DFT results

tetragonal AuIn$_{5}$S$_{4}$Se$_{4}$ (P$\bar{4}$2m) / DFT (PBEsol) / shear modulus (Hill average): 13.91 GPa / Young's modulus (Hill average): 36.29 GPa / elastic constant C11: 45.18 GPa / elastic constant C12: 29.41 GPa / elastic constant C13: 23.02 GPa / elastic constant C33: 39.52 GPa
tetragonal Cu$_{2}$MnSbS$_{4}$ (I$\bar{4}$2m) / MACE-MPA-0 (machine-learned potential) / shear modulus (Hill average): 3.62 GPa / Young's modulus (Hill average): 10.64 GPa / elastic constant C11: 71.10 GPa / elastic constant C12: 56.28 GPa / elastic constant C13: 52.06 GPa / elastic constant C33: 61.95 GPa